[r²SCAN] 4H-SiC (P6₃mc, hexagonal), B-on-C substitution neighboring a F-on-C substitution, 4H polytype, charge +2, Cs symmetry, atom: the defect's F, with 1 Si as neighbours: Einstein wavenumber ν̃_E in the stiffest direction with the remaining atoms held fixed = 310 1/cm, single-atom vibrational frequency along the axis of intermediate stiffness with all other atoms frozen = 218 1/cm, lowest vibrational wavenumber from the single-atom partial Hessian (all other atoms frozen) = 212 1/cm
[r²SCAN] monoclinic HfO2 (P21/c), interstitial O next to interstitial O, charge -2, C1 symmetry, atom: one of the defect's two O, with 1 O and 3 Hf as neighbours: Einstein wavenumber ν̃_E in the stiffest direction with the remaining atoms held fixed = 751 1/cm, single-atom vibrational frequency along the axis of intermediate stiffness with all other atoms frozen = 592 1/cm, lowest vibrational wavenumber from the single-atom partial Hessian (all other atoms frozen) = 481 1/cm
[r²SCAN] β-Si₃N₄, Hf-on-Si substitution neighboring a P-on-Si substitution, charge -3, C1 symmetry, atom: the defect's P, with 2 N as neighbours (remark: further local modes may be missing): Einstein wavenumber ν̃_E in the stiffest direction with the remaining atoms held fixed = 413 1/cm, single-atom vibrational frequency along the axis of intermediate stiffness with all other atoms frozen = 360 1/cm, lowest vibrational wavenumber from the single-atom partial Hessian (all other atoms frozen) = 279 1/cm
[r²SCAN] alpha-quartz SiO₂, C-on-Si substitution neighboring an O monovacancy, charge -2, C1 symmetry, atom: the defect's C, with 2 O and 1 Si as neighbours (remark: the structure may be metastable in r2SCAN): Einstein wavenumber ν̃_E in the stiffest direction with the remaining atoms held fixed = 962 1/cm, single-atom vibrational frequency along the axis of intermediate stiffness with all other atoms frozen = 755 1/cm, lowest vibrational wavenumber from the single-atom partial Hessian (all other atoms frozen) = 303 1/cm
[r²SCAN] Si, substitutional Sn atom neighboring interstitial N, charge -1, Cs symmetry, atom: the defect's N, with 3 Si as neighbours: Einstein wavenumber ν̃_E in the stiffest direction with the remaining atoms held fixed = 826 1/cm, single-atom vibrational frequency along the axis of intermediate stiffness with all other atoms frozen = 673 1/cm, lowest vibrational wavenumber from the single-atom partial Hessian (all other atoms frozen) = 277 1/cm